K<sub>2</sub>Ni(CO<sub>3</sub>)<sub>2</sub> [R-3m] by r2SCAN+U → ΔE to next VB (same spin) 0.15 eV
Ba<sub>3</sub>Pu<sub>4</sub>O<sub>12</sub> [Im-3] by DFT (r2SCAN) → ΔE to next VB (same spin) 0.02 eV